L21 HfAu2In, Zn dopant on an In site (ZnIn), substitution level 1/8 by rev-vdW-DF2 → D(E) averaged from about 0.4 eV below to about 0.4 eV above EF 0.289 states/eV per atom
ordered Sr2Zn0.5Cd0.5O3 (C2/m, No. 12) by mBEEF → CBM effective mass 0.42 m₀
Ga6Al2N5As3 (P1, No. 1), neutral Al-site vacancy (VAl) (next to 2 N), 32-site supercell, all Δμ = 0 relative to the elemental phases by r2SCAN+SOC (remark: doubtful: it includes the strain energy of another functional's geometry) → ΔEf 2.6 eV
V3Mo (Fm-3m, No. 225), neutral vanadium-site vacancy (v_V) (next to 8 V), 32-atom supercell, V-rich conditions by PET-OMAD-S (machine-learned potential) → ΔEf 2.6 eV
V6IrNi (Pm-3, No. 200), Au dopant on an Ir site (Au_Ir), substitution level 1/4 by r2SCAN+rVV10 → D(E) averaged from about 0.4 eV below to about 0.4 eV above EF 1.044 states/eV per atom
Mg2IrCu3 (R-3m), neutral Cu vacancy, 24-atom cell by r2SCAN → mean outward displacement of first-shell atoms from the defect site -0.044 angstrom, greatest distance moved by any host atom 0.069 angstrom
KLaGeS4 (P2_1, No. 4) by LDA → calculated maximum gap around the Fermi energy 2.309 eV, calculated energy of the lowest unoccupied state relative to the highest occupied state 2.309 eV; vs measured: band gap = 3.4 eV (monoclinic)
Hf2SeTe3 (P-3m1), neutral Hf interstitial, 36-atom cell by HSE06+D3(BJ) → calculated energy of the lowest unoccupied state relative to the highest occupied state 0.000 eV